compound	symmetry	system	functional	remark	result
Ca3Cu2Zn2As4	P-3m1	electrons	HSE06 with spin–orbit coupling	-	S (300 K, doping 1e+18 cm⁻³) -514 uV/K; S (300 K, doping 1e+19 cm⁻³) -324 uV/K; S (300 K, doping 1e+20 cm⁻³) -166 uV/K; S (300 K, doping 1e+21 cm⁻³) -56 uV/K
monoclinic cadmium hydroxide (Cd(OH)2)	Cm	positive charge carriers (holes)	HSE06 with spin–orbit coupling	-	S (300 K, doping 1e+18 cm⁻³) 766 uV/K; S (300 K, doping 1e+19 cm⁻³) 568 uV/K; S (300 K, doping 1e+20 cm⁻³) 372 uV/K; S (300 K, doping 1e+21 cm⁻³) 190 uV/K
CaGe4O9	C2	holes	r2SCAN with spin–orbit coupling	The holes are so heavy that they may hop rather than move in bands, which the calculation assumes	S (300 K, doping 1e+18 cm⁻³) 818 uV/K; S (300 K, doping 1e+19 cm⁻³) 619 uV/K; S (300 K, doping 1e+20 cm⁻³) 421 uV/K; S (300 K, doping 1e+21 cm⁻³) 221 uV/K
trigonal Mg2Ga2Se2S3	P-3m1	electrons as charge carriers	r2SCAN with spin–orbit coupling	-	S (300 K, doping 1e+18 cm⁻³) -296 uV/K; S (300 K, doping 1e+19 cm⁻³) -126 uV/K; S (300 K, doping 1e+20 cm⁻³) -67 uV/K
triclinic BaSr3Bi4O12	P1	electrons as charge carriers	r2SCAN with spin–orbit coupling	The undoped crystal's own electrons and holes change the coefficient by 10 μV/K or more up to 10¹⁸ per cm³ at 600 K and up to 10¹⁹ at 900 K, and the second set's often at heavier doping and lower temperature too. Those values hang on the gap, and on giving electrons and holes the same relaxation time. r2SCAN usually makes a gap too narrow. HSE06 gives these bands a gap of 0.96 eV	S (300 K, doping 1e+18 cm⁻³) -374 uV/K; S (300 K, doping 1e+19 cm⁻³) -187 uV/K; S (300 K, doping 1e+20 cm⁻³) -77 uV/K; S (300 K, doping 1e+21 cm⁻³) -34 uV/K
low-temperature monoclinic BaBiO3	P21/c	electrons	r2SCAN with spin–orbit coupling	The undoped crystal's own electrons and holes change the coefficient by 10 μV/K or more up to 10¹⁸ per cm³ at 300 K, up to 10¹⁹ at 600 K and up to 10²⁰ at 900 K, and the second set's often at heavier doping and lower temperature too. Those values hang on the gap, and on giving electrons and holes the same relaxation time. r2SCAN usually makes a gap too narrow. HSE06 gives these bands a gap of 0.60 eV	S (300 K, doping 1e+18 cm⁻³) -320 uV/K; S (300 K, doping 1e+19 cm⁻³) -189 uV/K; S (300 K, doping 1e+20 cm⁻³) -74 uV/K
tetragonal La2GeMoO8	I-4	electrons as charge carriers	r2SCAN with spin–orbit coupling	-	S (300 K, doping 1e+18 cm⁻³) -690 uV/K; S (300 K, doping 1e+19 cm⁻³) -492 uV/K; S (300 K, doping 1e+20 cm⁻³) -295 uV/K; S (300 K, doping 1e+21 cm⁻³) -112 uV/K
monoclinic SnBS3	P21/c	electrons as charge carriers	r2SCAN with spin–orbit coupling	-	S (300 K, doping 1e+18 cm⁻³) -513 uV/K; S (300 K, doping 1e+19 cm⁻³) -317 uV/K; S (300 K, doping 1e+20 cm⁻³) -142 uV/K; S (300 K, doping 1e+21 cm⁻³) -48 uV/K